| Compound | Case | Functional | Remark | Ti 2p3/2 binding energy shift relative to the substrate peak [eV] | Ti 2p3/2 XPS shift due to initial-state effects, measured from the substrate's own peak [eV] | Ti 2p3/2 final-state shift vs. the substrate line [eV] |
|---|---|---|---|---|---|---|
| clean TiN(100) | surface Ti atom (bonded to 5 N, and to C of the adsorbate; level with the adsorbate-free surface's top heavy atom) beside intact adsorbed acetone, coverage 0.86 per nm² | r2SCAN ΔSCF on r2SCAN+rVV10 geometries | its lab check passed, but had no case like this | 0.24 | 0.18 | 0.06 |